WC predicts that RbNaMg2P2 (P4mm) has a calculated smallest direct gap of 1.240 eV.
DD-r2SCANH predicts that CGaOY (#166) (-4.5% strain along [1-100], no Poisson relaxation) has a calculated smallest direct gap of 2.565 eV.
DFT-PBEsol gives Cd3Mg2S5 (#160) a minimum optical phonon frequency ω_min at the Γ point (imaginary modes negative) of 30.16 cm^-1, an orientationally averaged electronic relative permittivity ε_r,∞ of 5.324, a directionally averaged long-wavelength refractive index of 2.307 and a double refraction (n_e − n_o) of -0.026.
DFT (r2SCAN) gives MgHg3Se2Te2 (Cmm2) a mean atomic volume of 32 A^3/atom.
SOGGA11 predicts that BiInO4 (#13) ((001) biaxial strain, ε = +3%) has a calculated E_gap of 0.2 eV.
DFT (r2SCAN) predicts that B5P3AsSb (R3m) has an a of 3.349 angstrom, a lattice parameter c of 41.12 angstrom, a calculated density of 4.286 g/cm^3, a ⟨d_NN⟩ of 1.998 angstrom, a shortest P nearest-neighbour distance of 1.920 angstrom and a distance from phosphorus to the furthest atom in its first coordination sphere of 2.036 angstrom.
DFT (r2SCAN) predicts that ClCsO6Pd (#149) (remark: without LO-TO splitting) has an ω_max(Γ) of 733 cm^-1.
HSEsol+SOC gives B4HfTi (#191) (2/2 SL) (remark: doubtful: the average over energy may be far from the value at the Fermi level itself, and can even change the other way) an electronic DOS in a window of about ±0.4 eV centered on the Fermi energy of 0.090 states/eV per atom.
evGW@r2SCAN predicts that FGaMoO4 (#129) (under 4 GPa) has a calculated smallest direct gap of 6.597 eV.
DFT-PBEsol gives Cd5MgS5Se (P3m1) (remark: doubtful) a c-axis lattice thermal conductivity at 300 K of 6.597 W/(m K).
DFT-PBEsol predicts that Ag4Ge2S4SeTe (#8) has a formation energy from the elements of -0.2 eV per atom.
SevenNet-0 (machine-learned potential) predicts that Lu4N3 (#139) has a shear modulus (VRH average) of 74.80 GPa, a Young's modulus E in the Hill approximation of 192.1 GPa, a stiffness matrix element C11 of 262.5 GPa, a stiffness matrix element C12 of 90.54 GPa, a stiffness matrix element C13 of 89.15 GPa and a stiffness matrix element C33 of 273.4 GPa.
DFT (LDA) predicts that P2PbZn (#122) has a mean atomic volume of 23 A^3/atom.
DFT (LDA) predicts that BaILiO6Sr (#146) (remark: doubtful: it includes the strain energy of another functional's geometry) has a formation energy from the elements of -2.3 eV per atom.
PET-OMat-S (machine-learned potential) gives Cd3Ni2Zr (#191) a minimum optical phonon frequency ω_min at the Γ point (imaginary modes negative) of -55.37 cm^-1.
rVV10 gives BiI2PTe2 (#6) a formation energy from the elements of -0.3 eV per atom.